Calculated properties

1. H-terminated 4H-SiC(0001), neutral N atom on Si's site, 0.98 nm² cell: HSE06-D3(BJ)//r²SCAN+rVV10 (remark: r2SCAN+rVV10 missed its lab check; the dopant has lost some of that site's bonds) segregation energy from the fifth atomic layer to the top atomic layer, with that site's H gone to the gas as ½ H2 (negative if favourable) -1.99 eV